SrSnSeTe (space group Pmm2), La substituting for Sr, 1 in 8
functional: hybrid DFT (HSE06)
remark: doubtful: it includes the strain energy of another functional's geometry
substitutional energy: 0.27 eV